When a (11-20) slab of Ga2InSbAs2 (No. 156) (6.4 Å thin film) is calculated with MACE-MPA-0+D3(BJ) (machine-learned potential), the specific surface energy is 0.66 J m-2.